We ran HLE16 on BaAl₂PbO₆ in R3̄ (remark: doubtful) and found that its hole mass (harmonic mean over directions) is 2.715 m_e.
When CoPS in P2₁/c is calculated with mBJ, the hole mass (harmonic mean over directions) is 0.376 m_e and the median energy of the optical transitions is 3.831 eV.
When CuAg₂PCl₆ in R3 is calculated with rev-vdW-DF2 (remark: doubtful), the hole mass (harmonic mean over directions) is 1.218 m_e.
We ran r2SCAN+D3(BJ) on C₂₂H₁₅I₂O₆P in P1 (remark: doubtful) and found that its hole mass (harmonic mean over directions) is 2.195 m_e.
We ran r2SCAN on La3CuPbS7 in P63 and found that its hole mass (harmonic mean over directions) is 1.327 m_e.
We ran PBEsol on ordered Mg₀.₄Hg₀.₄Zn₀.₂Te in I4̄m2 ((001) plane strained biaxially by +2%, remaining dimensions unchanged) and found that its hole mass (harmonic mean over directions) is 0.150 m_e, its energy relative to the unstrained cell is 6.738 meV/atom and its mean in-plane stress, positive in tension is 1.607 GPa.
We ran PBEsol on Pb₅Cd₂Se₂Te₅ in R3m (remark: doubtful: the gap is so narrow that the bands may be inverted) and found that its hole mass (harmonic mean over directions) is 0.307 m_e.
When N₂O in Pnma (external pressure of 6 GPa) is calculated with LDA (remark: doubtful), the hole mass (harmonic mean over directions) is 3.404 m_e.
We ran vdW-DF-cx on Pb3H4Br2 in P-3m1 and found that its hole mass (harmonic mean over directions) is 0.566 m_e.
We ran r2SCAN+D3(BJ) on C₂N₄O₄Se₃ in C2/c (remark: doubtful) and found that its hole mass (harmonic mean over directions) is 4.009 m_e.
We ran mBJ on C₄H₇I₂NS₂ in Cc (external pressure of 10 GPa) and found that its hole mass (harmonic mean over directions) is 2.074 m_e.
When C₆HCl₂N₃O₆ in C2 (external pressure of 1.5 GPa) is calculated with r2SCAN+D3(BJ) (remark: doubtful), the hole mass (harmonic mean over directions) is 4.045 m_e.
We ran rVV10 on C₂₂H₁₄N₂O₂S in C2/c (remark: doubtful) and found that its hole mass (harmonic mean over directions) is 6.877 m_e.
We ran r2SCAN+D3(BJ) on Bi₃AsS₂Te₄ in R3m (lattice fixed to that of Bi₃SbS₂Te₄) and found that its hole mass (harmonic mean over directions) is 0.729 m_e.
We ran r2SCAN on CsY₂H₇ in Cmmm (remark: doubtful) and found that its hole mass (harmonic mean over directions) is 1.286 m_e.
We ran r2SCAN on Al₂B₆N₅P₃ in P3m1 and found that its hole mass (harmonic mean over directions) is 0.361 m_e and its median energy of the optical transitions is 7.724 eV.